Computed values

When the (11-20) surface plane of hexagonal MnCo (No. 187) (film thickness 8.5 Å) is calculated with LDA (remark: doubtful), the density of states within about 0.2 eV of the Fermi level is 1.918 states/eV per atom.
When a neutral C vacancy (site 1 of 3) in GeC (Imm2) (30-atom cell, Ge-rich) is calculated with r²SCAN, the formation energy is 0.82 eV.